Crystal & Symmetry & Theory & Bulk modulus B [GPa] \\
\hline
Nb-Fe-Ni compound Nb4FeNi & P4/mcc & r2SCAN & 189 \\
SrPbSiO4 & P212121 & r2SCAN & 72 \\
Li2In2GeSe6 & Cc & r2SCAN+rVV10 & 27 \\
barium hafnium oxide (Ba2HfO4) & Pbam & r2SCAN & 107 \\